Calculated properties

[PBEsol] strontium thallium indium chloride (Sr2TlInCl6) [R3]: hole mass (harmonic mean over directions) = 5.153 m_e, shear modulus (Hill average) = 6.02 GPa, Young's modulus (Hill average) = 16.45 GPa, elastic constant C11 = 34.20 GPa, elastic constant C12 = 23.18 GPa, elastic constant C13 = 16.67 GPa
[r2SCAN] Mg2Ge3O8 [C2/m]: hole mass (harmonic mean over directions) = 2.686 m_e
[PBEsol] ordered BeZnS1.5Se0.5 [Pm]: hole mass (harmonic mean over directions) = 0.483 m_e, shear modulus (Hill average) = 42.89 GPa, Young's modulus (Hill average) = 109.5 GPa, Poisson's ratio (Hill average) = 0.276, longitudinal speed of sound in a polycrystal = 5.969 km/s
[r2SCAN+rVV10] ScZn2SbS3O3 [P1]: hole mass (harmonic mean over directions) = 1.365 m_e
[WC] titanium iridium phosphide (TiIrP) [F-43m]: hole mass (harmonic mean over directions) = 0.494 m_e, shear modulus (Hill average) = 68.62 GPa, Young's modulus (Hill average) = 184.7 GPa, elastic constant C11 = 261.0 GPa, elastic constant C12 = 168.6 GPa
[PBEsol+SOC] sodium lithium titanium sulfide (NaLi3TiS4) [P-43m]: hole mass (harmonic mean over directions) = 1.798 m_e
[r2SCAN+D3(BJ)] MgAlGaSnAs4 [I-4]: hole mass (harmonic mean over directions) = 0.211 m_e, energy of mixing from MgGa2SnAs4 and MgAl2SnAs4 in the I-42m structure = 1.325 meV/atom
[LDA] barium calcium cadmium oxide (BaCaCdO3) [Cmcm]: hole mass (harmonic mean over directions) = 1.841 m_e
[PBEsol] barium calcium tin sulfide (Ba3Ca2SnS6) [C2] (remark: doubtful): hole mass (harmonic mean over directions) = 0.997 m_e
[rSCAN] HfGeO4 [Cmmm]: hole mass (harmonic mean over directions) = 1.668 m_e
[AM05+U] scandium zinc oxide (Sc2ZnO4) [R3m]: hole mass (harmonic mean over directions) = 0.960 m_e
[r2SCAN+D3(BJ)] HgTlBiSnBr4 [Cm] (remark: doubtful): hole mass (harmonic mean over directions) = 0.365 m_e